Calculated properties

Measurements on HfC (Fm-3m) find a work function of 3.47 eV (298 K). the B1 HfC(001) surface (d_slab = 18.6 Å) was studied in PBE+SOC, where its vacuum work function equals 4.03 eV.
cubic ZrC was studied in GGA-PBEsol, where its density of states within about 0.2 eV of the Fermi energy equals 0.153 states/eV per atom and its avg. Fermi velocity v_F equals 5.603 10⁵ m/s.
Within PBE+D3(BJ), a two-dimensional (2D) nanosheet of InGaSe2 (P3m1) (1L) (remark: doubtful) is found to have a VBM depth below vacuum of 5.84 eV.
A two-dimensional (2D) nanosheet of 4H-PbI2 (N = 3 layers) was studied in r2SCAN+D3(BJ), where its avg. NN distance r_NN equals 3.243 Å, its vertical height h between the lowest and highest atoms equals 18.01 Å and its mean layer spacing equals 7.125 Å.
The (001) surface of ZrTa2C3 (Immm) (19.3 Å film) was studied in GGA-PBE, where its surface energy per unit area equals 3.64 J/m².
the InGaO3(0001) surface (R-3) (d_slab = 4.8 Å) was studied in PBE0@PBE, where its conduction band minimum below the vacuum level equals 3.50 eV.
the MgZnO2(10-10) surface (R-3m) (d_slab = 3.5 Å) was studied in GGA-PBE, where its surface energy per unit area equals 1.40 J/m².
Experimentally, bulk PtGe (B31, Pnma) has a band gap of 0 eV (a metal, no gap). the MnP-type PtGe(001) surface (d_slab = 9.1 Å) was studied in optB88-vdW, where its computed energy gap equals 0.00 eV.